Computed values

Within PBEsol, Fe2Co3Ga (#123) is found to have an incompressibility of 208 GPa. Within PET-OMat-S (machine-learned potential), Ru (Fm-3m) is found to have an incompressibility of 293 GPa. In the lab, Ru (P63/mmc) shows a bulk modulus of 320.8 GPa (300 K). Within PET-OMAD-S (machine-learned potential), Al5InGa2N8 (#8) is found to have an incompressibility of 184 GPa. zinc blende GaSb (#216) was studied in PBE, where its incompressibility equals 45 GPa. Measurements on it find a bulk modulus of 56 GPa (zincblende). Within MACE-MPA-0 (machine-learned potential), Cu6In3ScGa2O12 (P-31m) is found to have an incompressibility of 130 GPa. Within SevenNet-l3i5 (machine-learned potential), CaPbMg4S6O24 (#147) is found to have an incompressibility of 43 GPa. Na3LiH8O4Cl4 (#12) was studied in SevenNet-0 (machine-learned potential), where its incompressibility equals 20 GPa. Within PBEsol, Cs2MnHgF6 (#225) (remark: doubtful) is found to have an incompressibility of 19 GPa.